crystal	symmetry	functional	result
ordered Cs0.75Rb0.25O	C2	DFT-r2SCAN	mean interatomic distance between cesium and its 6 nearest neighbouring atoms 2.995 Å; mean interatomic distance between rubidium and its 6 nearest neighbouring atoms 2.921 Å
Cs3RbBr3I	Amm2	DFT-r2SCAN	mean interatomic distance between cesium and its 6 nearest neighbouring atoms 3.697 Å
CsRb2Bi3Te2SSe3	Cm	DFT-r2SCAN	mean interatomic distance between cesium and its 6 nearest neighbouring atoms 3.609 Å; mean interatomic distance between rubidium and its 6 nearest neighbouring atoms 3.543 Å
Fr2Cs2CuBr3	Cmmm	DFT-r2SCAN	mean interatomic distance between cesium and its 6 nearest neighbouring atoms 3.699 Å